Al3PdZr3Ge2 in #157, Zn_{Ge}, site fraction 1/6 by DFT-PBEsol → substitution energy 0.5 eV
geikielite (TiMgO3) in #148, Sn_{Mg}, site fraction 1/8 by DFT-PBEsol → calculated largest spacing between adjacent energy levels near the Fermi level 2.307 eV, calculated E_LUMO − E_HOMO 1.196 eV; vs expt.: undoped TiMgO3 (R-3): band gap 3.7 eV (298 K)
(001) NiRh8 surface in #139, d_slab = 3.8 Å by DFT-r2SCAN → surface energy per unit area 2.6 J/m^2
Mo4VGeSi2 in #15, Al_{Ge}, site fraction 1/4 by r²SCAN+SOC → electronic density of states near the Fermi level (within about 0.4 eV) 0.571 states/eV per atom
MnKCO3F in #188, Au_{Mn}, site fraction 1/6 by vdW-DF-C09 (remark: not the ground state) → cell spin magnetic moment 24 μB, max. atomic spin moment ms 4.578 μB
CoPbO6At in P312 by M06-SX → calculated E_LUMO − E_HOMO 1.525 eV
D022 Pd3Nb in #139, Ge_{Nb}, site fraction 1/9 by DFT-r2SCAN → substitution energy 0.6 eV
(11-20) AlB2-type CrB2 surface in #191, d_slab = 7.4 Å by DFT (LDA) → net magnetic moment μ 0.1 μB per atom